## Cd2SeTe [P3m1], (11-20) surface, 4.4 Å film
HSEsol results
electron affinity χ: 3.20 eV

## (11-20)-oriented trigonal ordered In0.5Ga0.5N surface [P3m1, no. 156], 5.0 Å film
GGA-PBEsol results
electron affinity χ: 4.72 eV

## KNaH2, (110) film, about 10 Å thick ({100} on the underlying cubic axes), with Tl for the outermost K
DFT-LDA results
electron affinity χ: 2.30 eV

## rhombohedral ordered InSe0.5S0.5 [R3m, no. 160], atomically thin sheet, 2 layers
HSE06@PBE results
remark: doubtful
electron affinity χ: 4.61 eV